Simulation summary

compound & case & method & remark & result \\
\hline
scission of surface-bound RhCl(CO)$_2$ into surface-bound RhCl(CO) and CO on Rh(211) & - & harmonic transition-state theory on optB88-vdW//rev-vdW-DF2 & the same calculation in rev-vdW-DF2 missed its lab check on barriers; it probably has a faster way to split & log10 of the forward rate constant in s⁻¹ (200 °C) 12.5; log10 of the forward rate constant in s⁻¹ (300 °C) 12.5; log10 of the forward rate constant in s⁻¹ (400 °C) 12.6; log10 of the backward rate constant in s⁻¹ (300 °C, per site at unit coverages) 8.6; log10 of the reaction probability per collision from the gas (300 °C) 0.0 \\
reaction Al(N(CH3)2)3* + Ni(tmeda)Cl2* → Al(N(CH3)2)3Cl* + Ni(tmeda)Cl* on Al/Ni-terminated NiAl(110) & tmeda: tetramethylethylenediamine & harmonic transition-state theory on optB88-vdW//rev-vdW-DF2 & the same calculation in rev-vdW-DF2 missed its lab check on barriers; only an estimate, as no saddle converged & log10 of the forward rate constant in s⁻¹ (200 °C, per site at unit coverages) 8.3; log10 of the forward rate constant in s⁻¹ (300 °C, per site at unit coverages) 9.0; log10 of the forward rate constant in s⁻¹ (400 °C, per site at unit coverages) 9.4; log10 of the backward rate constant in s⁻¹ (300 °C, per site at unit coverages) 4.2 \\
the reaction O3* → O2* + O* on Ir(111) precovered with 9.7 O per nm² & 1.03 nm² cell & harmonic transition-state theory on optB88-vdW//rev-vdW-DF2 & the same calculation in rev-vdW-DF2 missed its lab check on clean surfaces' barriers; the layer rearranges into a higher form than its reference, and a lower one may exist; it may split as it lands; the search may have missed a lower arrangement of the layer; the barrier may be too low, as DFT didn't follow the whole path & log10 of the forward rate constant in s⁻¹ (200 °C) 12.7; log10 of the forward rate constant in s⁻¹ (300 °C) 12.7; log10 of the forward rate constant in s⁻¹ (400 °C) 12.8 \\
*CHNH → *CNH + *H on Al$_3$Ta(110) (Al-terminated) & - & harmonic transition-state theory on r2SCAN+rVV10//rev-vdW-DF2 & the same calculation in rev-vdW-DF2 missed its lab check on barriers & log10 of the forward rate constant in s⁻¹ (200 °C) -2.2; log10 of the forward rate constant in s⁻¹ (300 °C) 0.4; log10 of the forward rate constant in s⁻¹ (400 °C) 2.4; log10 of the backward rate constant in s⁻¹ (300 °C, per site at unit coverages) 8.3 \\
the reaction CHCHCHCHCH* → CHCHCCHCH* + H* on Si-terminated NiSi2(111) & - & harmonic transition-state theory on r2SCAN+rVV10//rev-vdW-DF2 & the same calculation in rev-vdW-DF2 missed its lab check on barriers & log10 of the forward rate constant in s⁻¹ (200 °C) 2.9; log10 of the forward rate constant in s⁻¹ (300 °C) 4.7; log10 of the forward rate constant in s⁻¹ (400 °C) 6.0; log10 of the backward rate constant in s⁻¹ (300 °C, per site at unit coverages) 1.3 \\
the reaction AlH3Cl* → AlH2Cl* + H* on Al-terminated θ-CuAl2(001) & - & harmonic transition-state theory on optB88-vdW//rev-vdW-DF2 & the same calculation in rev-vdW-DF2 missed its lab check on barriers & log10 of the forward rate constant in s⁻¹ (200 °C) 8.8; log10 of the forward rate constant in s⁻¹ (300 °C) 9.8; log10 of the forward rate constant in s⁻¹ (400 °C) 10.4; log10 of the backward rate constant in s⁻¹ (300 °C, per site at unit coverages) 10.8 \\
reaction Ti(N(CH3)2)2Cl2* + H* → Ti(N(CH3)2)2Cl* + HCl* on Si-terminated C54-TiSi2(111) & - & harmonic transition-state theory on RPBE//rev-vdW-DF2 & - & log10 of the forward rate constant in s⁻¹ (200 °C, per site at unit coverages) -4.0; log10 of the forward rate constant in s⁻¹ (300 °C, per site at unit coverages) -0.9; log10 of the forward rate constant in s⁻¹ (400 °C, per site at unit coverages) 1.2; log10 of the backward rate constant in s⁻¹ (300 °C, per site at unit coverages) 6.3 \\
the reaction Pt(CH3)2(CO)2* → Pt(CH3)2(CO)* + CO* on Si-terminated PtSi(011) (axes b < a < c) & - & harmonic transition-state theory on RPBE//rev-vdW-DF2 & it probably has a faster way to split & log10 of the forward rate constant in s⁻¹ (200 °C) 6.5; log10 of the forward rate constant in s⁻¹ (300 °C) 7.6; log10 of the forward rate constant in s⁻¹ (400 °C) 8.4; log10 of the backward rate constant in s⁻¹ (300 °C, per site at unit coverages) 6.0; log10 of the reaction probability per collision from the gas (300 °C) -8.8 \\
reaction Mo((CH3)3CN)2(N(CH3)2)2* → Mo((CH3)3CN)2(CH3NCH2)(N(CH3)2)* + H* on Mo(110) precovered with 4.6 NH per nm² & 1.75 nm² cell & harmonic transition-state theory on r2SCAN+rVV10//rev-vdW-DF2 & the same calculation in rev-vdW-DF2 missed its lab check on clean surfaces' barriers; may be too fast, as any rise to the separated fragments isn't counted & log10 of the forward rate constant in s⁻¹ (200 °C) 9.8; log10 of the forward rate constant in s⁻¹ (300 °C) 10.5; log10 of the forward rate constant in s⁻¹ (400 °C) 10.9; log10 of the reaction probability per collision from the gas (300 °C, if the layer doesn't block it) 0.0 \\
reaction Sc(acac)3* → Sc(CH3C(O)CHC(CH2)O)(acac)2* + H* on Al/Sc-terminated Al3Sc(111) & acac: acetylacetonate & harmonic transition-state theory on r2SCAN+rVV10//rev-vdW-DF2 & the same calculation in rev-vdW-DF2 missed its lab check on barriers & log10 of the forward rate constant in s⁻¹ (200 °C) 6.0; log10 of the forward rate constant in s⁻¹ (300 °C) 7.0; log10 of the forward rate constant in s⁻¹ (400 °C) 7.7; log10 of the backward rate constant in s⁻¹ (300 °C, per site at unit coverages) 4.9; log10 of the reaction probability per collision from the gas (300 °C) 0.0 \\
the reaction CNH* → NH* + C* on Mo/N-terminated β-Mo2N(001) & - & harmonic transition-state theory on optB88-vdW//rev-vdW-DF2 & the same calculation in rev-vdW-DF2 missed its lab check on barriers; the program warned about an electronic state; the saddle has no imaginary mode on a rigid slab & log10 of the forward rate constant in s⁻¹ (200 °C) -1.1; log10 of the forward rate constant in s⁻¹ (300 °C) 1.4; log10 of the forward rate constant in s⁻¹ (400 °C) 3.1 \\
*CHOH → *COH + *H on CoSi$_2$(111) (Si-terminated) & - & harmonic transition-state theory on optB88-vdW//rev-vdW-DF2 & the same calculation in rev-vdW-DF2 missed its lab check on barriers & log10 of the forward rate constant in s⁻¹ (200 °C) 0.8; log10 of the forward rate constant in s⁻¹ (300 °C) 2.9; log10 of the forward rate constant in s⁻¹ (400 °C) 4.4; log10 of the backward rate constant in s⁻¹ (300 °C, per site at unit coverages) 5.3 \\
dissociation of adsorbed CH$_3$CH$_2$I into adsorbed CH$_2$CH$_2$I and H on Ru(0001) & - & harmonic transition-state theory on RPBE//rev-vdW-DF2 & the saddle is mainly another motion than the bond's breaking; a reactant or product has no intact minimum; further bonds break past the saddle & log10 of the forward rate constant in s⁻¹ (200 °C) 12.0; log10 of the forward rate constant in s⁻¹ (300 °C) 12.2; log10 of the forward rate constant in s⁻¹ (400 °C) 12.3; log10 of the reaction probability per collision from the gas (300 °C) -0.6 \\
*SiH$_2$ → *SiH + *H on Mo$_5$Si$_3$(110) (Si-terminated) & - & harmonic transition-state theory on r2SCAN+rVV10//rev-vdW-DF2 & the same calculation in rev-vdW-DF2 missed its lab check on barriers & log10 of the forward rate constant in s⁻¹ (200 °C) 10.9; log10 of the forward rate constant in s⁻¹ (300 °C) 11.2; log10 of the forward rate constant in s⁻¹ (400 °C) 11.4; log10 of the backward rate constant in s⁻¹ (300 °C, per site at unit coverages) 8.0 \\
SiN* + * → N* + Si* on Si-terminated tetragonal WSi$_2$(112), with * a surface site & - & harmonic transition-state theory on r2SCAN+rVV10//rev-vdW-DF2 & the same calculation in rev-vdW-DF2 missed its lab check on barriers; the surface itself rearranges; the saddle has no imaginary mode on a rigid slab & log10 of the forward rate constant in s⁻¹ (200 °C) 7.1; log10 of the forward rate constant in s⁻¹ (300 °C) 8.2; log10 of the forward rate constant in s⁻¹ (400 °C) 8.9 \\
dissociation of Ta(NH$_2$)Cl$_2$* into Ta(NH$_2$)Cl* and Cl* on N-terminated ε-TaN(10$\bar{1}$1) & - & harmonic transition-state theory on RPBE//rev-vdW-DF2 & - & log10 of the forward rate constant in s⁻¹ (200 °C) 11.2; log10 of the forward rate constant in s⁻¹ (300 °C) 11.5; log10 of the forward rate constant in s⁻¹ (400 °C) 11.7; log10 of the backward rate constant in s⁻¹ (300 °C, per site at unit coverages) 5.9 \\